At the optB88-vdW//r2SCAN+rVV10 level, an inhibitor layer of hexafluoroacetylacetone (enol) (bound by Hhfac + OH* → C5HO2F6* + H2O) on amorphous HfO2 with 6.7 OH per nm² (1.19 nm² cell) (remark: r2SCAN+rVV10 missed its lab check on layers' densities and losses; one patch of a glass that a learned potential made) shows a saturation coverage (until sites run out or further molecules gain over 0.6 eV less than the first) of 2.5 molecules per nm².
According to rev-vdW-DF2//r2SCAN+rVV10, an inhibitor layer of benzotriazole (bound by benzotriazole + OH* → C6H4N3* + H2O) on SiOCH model surface of methylated a-SiO2 (2.8 Si-CH3/nm², 1.4 OH/nm²) (A = 1.45 nm² per cell) (remark: r2SCAN+rVV10 missed its lab check on layers' densities and losses; another form might fill its gaps; one patch of a glass that a learned potential made; the full layer is unfavourable at 200 °C and 100 Pa; the slab may have a lower form; this layer may not form) has a saturation coverage (until sites run out or further molecules gain over 0.5 eV less than the first) of 0.7 molecules per nm².
At the rev-vdW-DF2//r2SCAN+rVV10 level, an inhibitor layer of p-toluidine (bound by toluidine → C7H8N* + ½ H2) on clean W(110) surface (A = 1.48 nm² per cell) (remark: r2SCAN+rVV10 missed its lab check on layers' densities and losses) shows a saturation coverage (until sites run out or further molecules gain over 2.0 eV less than the first) of 2.0 molecules per nm².
At the rev-vdW-DF2//r2SCAN+rVV10 level, an inhibitor layer of (3-aminopropyl)triethoxysilane (bound by APTES → SiC9H22NO3* + ½ H2) on clean Ru(0001) surface (A = 1.57 nm² per cell) (remark: r2SCAN+rVV10 missed its lab check on layers' densities and losses) shows a saturation coverage (until sites run out or further molecules gain over 2.0 eV less than the first) of 1.3 molecules per nm².